Simulation summary

α-Al2O3, N_i defect, spin state with total moment 0 μB for defect charge +3 and 1 μB for defect charge +2 by HISS (remark: the same atoms are lower as another defect; such values missed their lab check) → Eem for electron capture at q = +3 (vertical, if radiative) 1.04 eV, vertical photoionization energy for hole emission from charge state +3 8.40 eV